Calculated properties

BaRh2Zn in #160, (11-20) surface, film thickness 4.4 Å by r2SCAN (remark: doubtful) → E_vac − E_F 3.70 eV
MoAl4 in #87, (101) surface, film thickness 12.4 Å by r2SCAN → E_vac − E_F 4.27 eV
FeRh2Ge, (100)-oriented film, slab thickness of about 8 Å, surface indexed in the ordered cell by HSE12 → E_vac − E_F 4.51 eV
Fe3PtNi2 in #123, (110) surface, film thickness 5.5 Å by HSEsol → E_vac − E_F 4.69 eV
TiVN in #156, (11-20) surface, film thickness 4.3 Å by optB88-vdW → E_vac − E_F 3.08 eV
RhPd4 in #166, (10-11) surface, film thickness 4.7 Å by GAM → E_vac − E_F 4.89 eV
Ta4CN in #12, (010) surface, film thickness 4.6 Å by HSE06 → E_vac − E_F 3.60 eV
HfPdCu in #107, (100) surface, film thickness 8.4 Å by AM05 → E_vac − E_F 3.63 eV
Mg3PtPd2Ga3 in #189, (10-10) surface, film thickness 6.0 Å by TM (remark: doubtful: the k-mesh, or the interpolation on it, may be too coarse) → E_vac − E_F 3.96 eV
Mg2ZnN2 in #139, (100) surface, film thickness 4.7 Å by GAM → E_vac − E_F 3.62 eV
rutile vanadium dioxide, (101) surface, film thickness 4.8 Å by r2SCAN → E_vac − E_F 5.36 eV [experimental value: VO2 (P21/c): work function = 4.81 eV]
CuVO3 in #8, (010) surface, film thickness 7.8 Å by r2SCAN (remark: doubtful) → E_vac − E_F 5.23 eV
RhAu8 in #139, (110) surface, film thickness 12.1 Å by vdW-DF3-opt1 → E_vac − E_F 5.45 eV
Hf4Fe in #87, (100) surface, film thickness 3.8 Å by PBEsol → E_vac − E_F 3.44 eV
Nb3Se2, neutral Nb vacancy (10-fold site) in a sheet, 45-atom cell by LDA → E_vac − E_F 4.37 eV
Co3Ga4 in #166, (0001) surface, film thickness 6.4 Å by v2-sregTM → E_vac − E_F 4.61 eV
CoPt4Ni4 in #139, (100) surface, film thickness 4.0 Å by HSE06 (remark: doubtful) → E_vac − E_F 4.44 eV
Ta6Cr5Mn in #71, (001) surface, film thickness 13.0 Å by r²SCAN+rVV10 → E_vac − E_F 4.85 eV
Mg4IrRh3 in #166, (10-10) surface, film thickness 3.8 Å by PBEsol → E_vac − E_F 3.18 eV
AuAsTe in #12, (100) surface, film thickness 11.5 Å by HSE06 → E_vac − E_F 4.52 eV
MnPtSe4 in #12, 2D sheet, 1 ML by sX-LDA (remark: not the ground state; doubtful) → E_vac − E_F 5.77 eV
AuAg4, (10-11)-oriented film, around 10 Å thick, {733} surface in the parent cubic setting by OFR2 → E_vac − E_F 4.31 eV
Ag3InSn2 in Cmcm, (010) surface, 8.5 Å film by PBEsol → E_vac − E_F 4.36 eV
ReAl12 in #204, (001) surface, film thickness 7.5 Å by HSE12s (remark: doubtful) → E_vac − E_F 3.95 eV
AuSb2S2 in #11, 2D sheet, 2-layer stack by LDA (remark: doubtful) → E_vac − E_F 5.21 eV
Nb2Se in P4/nmm, sheet, 3 layers by LDA → E_vac − E_F 4.23 eV
Z-phase TaCrN in #129, (100) surface, film thickness 6.0 Å by r2SCAN → E_vac − E_F 4.20 eV
ordered Mg1.5Zn1.5La in #160, (11-20) surface, film thickness 5.0 Å by HSE06 → E_vac − E_F 3.33 eV
V4NiGa in Cmmm, (100) surface, 9.8 Å film by PBEsol → E_vac − E_F 4.60 eV
SnGeBi4Se8 in #8, 2D sheet, 1 ML by rev-vdW-DF2 (remark: doubtful) → E_vac − E_F 5.78 eV
TaV2Mn3 in #123, (110) surface, film thickness 8.2 Å by PBEsol (remark: doubtful) → E_vac − E_F 4.79 eV
SbVS4 in #10, 2D sheet, 2-layer stack by rev-vdW-DF2 → E_vac − E_F 5.87 eV